DFT results

Compound & Space group & System & Method & Remark & Result \\
\hline
PbSnSTe & R3m & biaxially strained by -1% in the (0001) plane & MACE-MPA-0 (machine-learned potential) & - & strain energy 0.963 meV/atom; average in-plane stress (σ$_{xx}$ + σ$_{yy}$)/2 (tensile > 0) -0.495 GPa \\
Zn$_{10}$SSe$_{8}$Te & Cm & - & PBEsol & doubtful & hole conductivity effective mass (directional harmonic mean) 0.261 mₑ \\
ZrNbC$_{2}$ & R-3m & uniaxial [0001] strain of +0.75% & PET-MAD-S 1.6 (machine-learned potential) & - & strain energy 0.732 meV/atom; uniaxial stress (tension positive) 2.687 GPa \\
BaFe$_{4}$Sb$_{12}$ & Im-3 & - & PBE & - & cell volume per atom 23.2 Å³ per atom \\